Simulation summary

Formula & Space group & Functional & Minimum distance from Pt to its nearest neighbors [Å] & Longest Pt–X distance (X = first-shell neighbor) [Å] \\
\hline
PtCoGeSi & P2$_{1}$ & PBE & 2.383 & 2.955 \\